Calculated properties

1. freestanding (112)-oriented tetragonal Hf0.5Zr0.5O2 (P42/nmc) thin film with a thickness of 8 cation layers, indexed on a 3.6 × 3.6 × 5.2 Å cell, Hf and Zr in alternate planes, with 3 HCl taken up on each face per 37 Å² cell: PBEsol on r²SCAN+rVV10 geometries (remark: not checked against measurements; it may have no barrier to the lower form; sensitive to the arrangement of H; only metastable) absolute vacuum-level difference between the two surfaces 0.02 eV
2. 4H-SiC(0001), with one H on each top Si atom, after adsorbing 6.1 O per nm², 0.98 nm² cell: rev-vdW-DF2//r²SCAN+rVV10 (remark: a rebuilt layer, which a real surface needn't reach; on the hexagonally stacked one of this polytype's two terraces; r2SCAN+rVV10 missed its lab check on level shifts; this coverage is unstable against its neighbours, or a lower structure was missed) vacuum level offset between the modified and unmodified surfaces (modified minus unmodified), referenced to the bulk-like region of the slab -1.97 eV
3. clean Ru(0001), reaction HfCp(NMe2)3 → Hf(C5H5)(NMe2)2* + NMe2* (HfCp(NMe2)3 = (cyclopentadienyl)tris(dimethylamido)hafnium) at a full inhibitor layer of ethanethiol (bound by EtSH → C2H5S* + ½ H2; 6.3 per nm²), less one molecule per cell,, 1.57 nm² cell: rev-vdW-DF2//r²SCAN+rVV10 (remark: not checked against measurements; from a constrained structure, not a true saddle) energy of the transition state with respect to the separated reactants 4.19 eV, activation barrier from the adsorbed state 4.78 eV, transition-state energy difference between the inhibited and uninhibited surfaces (inhibited − uninhibited, each at its best site) 5.97 eV
4. N2H4(ads) → NH2NH(ads) + H(ads) on Ir(111) at a NH precoverage of 7.8 nm⁻², 1.03 nm² cell: harmonic transition-state theory on RPBE//rev-vdW-DF2 (remark: the layer rearranges into a higher form than its reference, and a lower one may exist) log10 of the reverse rate constant in s⁻¹ at 300 °C, per site at unit coverages 8.4
5. clean Cu(111), F atom (bonded to Hf, and to Cu of the surface; one of 2 alike) of intact adsorbed HfF4, coverage 1.14 per nm²: r²SCAN on r²SCAN+rVV10 geometries Bader charge on F in the ground state -0.74 e, atoms-in-molecules (AIM) charge on F with the core vacancy present and its charge counted -0.04 e, increase in the adsorbate's Bader electron population with the core hole (an overestimate of the charge transfer) 0.40
6. GaN (space group P63mc) with 2.08% Sn occupancy of the Ga sites (9.2×10²⁰ Sn atoms per cm³), periodic array of neutral dopants, at the undoped r2SCAN lattice, no spin-orbit coupling: r²SCAN (remark: not checked against measurements) valence-band shift ΔE_v relative to the undoped crystal, aligned at the host cores -0.035 eV, spectral weight retained by the valence band edge 99 %, fraction of the valence band edge state on tin 0.2 %, E_C(doped) − E_C(undoped) with the host cores aligned -0.131 eV, Bloch character retained by the conduction band edge 98 %, Sn character of the CBM 2.8 %
7. clean Mo(110), inhibitor layer of trichloro(propyl)silane (bound by Si(nPr)Cl3 → SiC3H7* + 3 Cl*), 1.54 nm² cell: RPBE//r²SCAN+rVV10 (remark: r2SCAN+rVV10 missed its lab check on layers' densities and losses; the first product reacted further) saturation packing density, limited by available sites or by a loss of over 2.1 eV in energy gain relative to the first molecule 2.0 molecules per nm²
8. amorphous Ga-Zn oxide (Ga:Zn = 5:1), 60 Ga atoms, defect-free, quenched sample 2: r²SCAN with semicore states (remark: such values missed their lab check; a learned potential made the glass) site-averaged absolute value of C_Q for ⁷¹Ga (all Ga sites) 18.3 MHz, average absolute ⁷¹Ga NQCC (C_Q) across the 39 sites bonded to 4 O atoms 19.3 MHz, average absolute ⁷¹Ga NQCC (C_Q) across the 21 sites bonded to 5 O atoms 16.5 MHz
9. one Sn atom on free-standing monolayer 1T-SnS2 with two S vacancies, one in each face and as close as they can be: rev-vdW-DF2 on r²SCAN+rVV10 geometries (remark: not checked against measurements) barrier to cross the sheet from its most stable binding site 1.66 eV
10. dissociation of gas-phase WF2⁺ into WF⁺ and F: ωB97M-V//ωB97X-D3(BJ) (remark: not checked against measurements) reaction energy for dissociation at 0 K 5.82 eV
11. deprotonation of aqueous [Cr(NH3)4(H2O)2]³⁺ to give [Cr(NH3)4(OH)(H2O)]²⁺ and H⁺: ωB97M-V/SMD//B3LYP-D4 with 12 explicit outer waters (remark: this method missed its lab check; the method's mean absolute error on like measurements is 1.6 log units) acid dissociation exponent at 25 °C 2.2, standard reaction free energy ΔG° at 25 °C 12.3 kJ/mol
12. sinoite (Si2ON2), magnesium at the silicon position: HSE06 (remark: this charge state isn't settled) nearest-neighbor Mg-O distance (charge state +4) 1.88 Å, Mg off-site displacement, q = +4 3.07 Å, nearest-neighbor Mg-O distance (charge state +2) 1.88 Å, Mg off-site displacement, q = +2 3.18 Å, nearest-neighbor Mg-O distance (charge state 0) 1.79 Å, Mg off-site displacement, q = 0 0.28 Å
13. aqueous half-reaction [RuOF4(H2O)] + 2 e⁻ ⇌ [RuF4(OH)2]²⁻: r²SCAN-D4/SMD//B3LYP-D4 with 12 explicit outer waters (remark: the method's mean absolute error on like measurements is 0.30 V; spin-contaminated) standard half-cell reduction potential versus SHE 1.39 V
14. hydroxylated α-Al2O3(0001) with 15.3 bridging OH/nm², reaction O-H* + Hf(MeCp)2Me(OMe) → O-Hf(MeCp)2(OMe)* + CH4 (first ligand exchange), 1.37 nm² cell: ωB97M-V//r²SCAN+rVV10 (remark: r2SCAN+rVV10 missed its lab check on barriers) activation energy from the adsorbed state 1.92 eV, E_TS − E(separated reactants) 0.85 eV, reverse activation energy from the adsorbed products 2.37 eV, overall energy barrier including desorption (largest rise from any state to a later one) 1.92 eV
15. fluorosilicate glass (SiOF) with 7% F (modelled as Si36F8O68), one H2O molecule, at one cell's bottleneck, in a ring of 11 Si and 11 O atoms, centred 1.96 Å from the nearest atom of the undisturbed glass, closest contact H to O 2.30 Å: r²SCAN+rVV10 (remark: not checked against measurements; the glass is a bond-switching model) permeation energy barrier ΔE_perm (top of the easiest pathway through the glass, with the free gas as zero) -0.09 eV, migration energy E_m (deepest site to the peak of the lowest-barrier path across the glass) 0.42 eV, ZPVE contribution to the permeation energy barrier 0.09 eV
16. wurtzite Al0.67Sc0.33N with Zn on 18.8% of the cation sites and compensating vacancies on 6.25% of the N sites, stress-free, one quasi-random Al23Sc16Zn9N45 cell: HSE06 (remark: not checked against measurements) unit-cell edge length a 3.340 Å, unit-cell parameter c 4.977 Å